Calculated properties

| Compound | System | Method | Remark | Result |
|---|---|---|---|---|
| a free-standing (111) film of 5 cation layers cut from polar orthorhombic (Pca21) HfO2 | polar axis c, with 3 H2O taken up on each face per 45 Å² cell | r²SCAN on r²SCAN+rVV10 geometries | the same calculation in r2SCAN+rVV10 missed its lab check; includes the effect of the field from its faces' net charge | energy change from the bare film (per H2O taken up, negative if favorable) -1.341 eV |
| free-standing ZrO<sub>2</sub> slab (parent phase: polar orthorhombic Pca21, orientation: (011), cation layers: 8) | polar along c, each face carrying 2 × 2 F in place of 2 O per 38 Å² | LDA on r²SCAN+rVV10 geometries | not checked against measurements; includes the effect of the field from its faces' net charge; it may have no barrier to the lower form; rough, as the bare film leaves this phase; only metastable | energy change from the bare film (per O replaced by 2 F, taking up HF and giving off H2O, negative if favorable) -2.005 eV |
| free-standing Hf<sub>0.5</sub>Zr<sub>0.5</sub>O<sub>2</sub> slab (parent phase: polar orthorhombic Pca21, orientation: (011), cation layers: 8) | polar axis c, Hf and Zr in alternate planes, in-plane lattice relaxed, with areas as cut, with 1 × (OH⁻ added on the positive face and H⁺ added on the negative face) per 37 Å² cell | PBEsol on r²SCAN+rVV10 geometries | not checked against measurements; rough, as the bare film leaves this phase | energy change from the bare film (per pair of charges put on the faces, taking up H2O, negative if favorable) 0.498 eV |